r²SCAN on r²SCAN+rVV10 geometries gives an O atom (in C2H8HfInO3; bonded to H and Hf; accepting an H bond from O) of the adsorbed product of the step Hf-O-H* + InMe3 → Hf-O-InMe2* + CH4 (earlier: HfCl4 binds at O-H and loses Cl as HCl, then H2O replaces the grafted group's Cl with OH, releasing HCl (three times)) on (101) face of alpha-cristobalite SiO2 carrying 4.9 hydroxyls per square nanometre as single silanols (areal coverage of 0.61 per square nanometer) (remark: the product may have lower forms) a net Bader charge of the oxygen atom in the ground state of -1.31 e, an O Bader charge (core-hole state, incl. hole charge) of -0.78 e and a number of electrons gained by the adsorbate on core-hole formation from Bader analysis, which overestimates the charge transfer of 0.15.
r²SCAN on r²SCAN+rVV10 geometries gives a surface O atom (bonded to 4 Hf; 3.1 Å below the surface's top heavy atom; one of 3 alike) of chlorinated monoclinic HfO2(-111), with 2.3 terminal Cl and 6.9 bridging Cl per nm² a net Bader charge of the oxygen atom in the ground state of -1.33 e and an O Bader charge (core-hole state, incl. hole charge) of -0.82 e.